Within r²SCAN+U, B3CoLaO7 (Cmme) is found to have an average volume per atom of 9 Å³/atom.